DFT (r2SCAN) predicts that BiSrRb (space group P4/nmm) has a volume of 48.1 Å³ per atom.
PET-OMAD-S (machine-learned potential) gives BiAgSBr2 (space group Cmcm) a volume of 25.2 Å³ per atom.
DFT-PBEsol gives cubic double perovskite TaAlSr2O6 (uniaxial [001] strain of -1.2%) a volume of 11.7 Å³ per atom.
r2SCAN+D3(BJ)-ATM+SOC gives Al2Ga2InSb5 (space group I-4m2) a volume of 29.9 Å³ per atom.
PET-MAD-S 1.6 (machine-learned potential) gives Li2CdSnBr6 (space group R3) a volume of 27.5 Å³ per atom.
PET-MAD-S 1.6 (machine-learned potential) gives Cs2GeP2 (space group Ibam) (-2.4% biaxial strain in the (100) plane) a volume of 33.4 Å³ per atom.
DFT-PBEsol predicts that Cu2SiS3 (space group Cmc21) (-3% biaxial strain parallel to (001)) has a volume of 16.4 Å³ per atom.
PET-OMAD-S (machine-learned potential) predicts that La2Ga2TeSe3 (space group Pm) has a volume of 25.3 Å³ per atom.